Calculated properties

- Sn2S2SeTe (P3m1, no. 156): rVV10 incompressibility 32 GPa
- cadmium mercury zinc telluride CdHg2ZnTe4 (Amm2, no. 38): DFT-PBEsol incompressibility 43 GPa
- thallium lead iodide Tl2PbI4 (C2/m, no. 12): MACE-MPA-0 (machine-learned potential) incompressibility 9 GPa
- MoSiB4 (Immm, no. 71): PET-OMat-S (machine-learned potential) incompressibility 231 GPa
- BaCaSr4In2O2 (I4/mmm): MACE-MPA-0 (machine-learned potential) incompressibility 39 GPa
- Cd4Cu4S7Se (P3m1): PET-OMAD-S (machine-learned potential) incompressibility 68 GPa
- BaScB2O6 (R-3, no. 148): DFT-PBEsol incompressibility 82 GPa
- Na2ZnSnSe2S2 (C2, no. 5): DFT-PBEsol incompressibility 28 GPa
- La2Ni2Sn (Immm): PET-OMat-S (machine-learned potential) incompressibility 70 GPa
- mercury cadmium zinc telluride HgCd3ZnTe5 (R3m, no. 160): DFT-PBEsol incompressibility 43 GPa
- scandium vanadium oxide ScV3O6 (R3, no. 146): DFT-PBEsol incompressibility 225 GPa
- magnesium cadmium zinc telluride Mg2CdZnTe4 (P-42m, no. 111): DFT-PBEsol incompressibility 41 GPa
- YRu (P63/mmc): MACE-MPA-0 (machine-learned potential) incompressibility 86 GPa
- titanium molybdenum antimonide Ti3Mo3Sb2 (R32, no. 155): DFT-PBEsol incompressibility 188 GPa
- Ca4SnN4 (P-1): DFT-PBEsol incompressibility 90 GPa
- Zr-Ag-Al compound Zr2AgAl3 (R-3m, no. 166): DFT-HSE06 incompressibility 121 GPa
- Nb-Ru compound Nb5Ru (P4/mmm, no. 123): PET-OMat-S (machine-learned potential) incompressibility 192 GPa
- Nb-Mo compound NbMo4 (R-3m, no. 166): PET-OMat-S (machine-learned potential) incompressibility 234 GPa
- cesium mercury tin sulfide Cs2HgSnS4 (C2, no. 5): PET-OMat-S (machine-learned potential) incompressibility 19 GPa
- Co-Ni-Cu compound CoNiCu (P4mm, no. 99): SevenNet-0 (machine-learned potential) incompressibility 187 GPa
- SnGeSi2O8 (Cmmm, no. 65): DFT-r2SCAN incompressibility 270 GPa
- Ta5Mo (Cmmm): PET-OMAD-S (machine-learned potential) incompressibility 189 GPa
- gallium aluminum nitride GaAl2N3 (Imm2, no. 44): DFT-PBEsol incompressibility 197 GPa
- Sr-Mg-Au-Ga compound SrMg2AuGa (I4mm, no. 107): PET-OMAD-S (machine-learned potential) incompressibility 46 GPa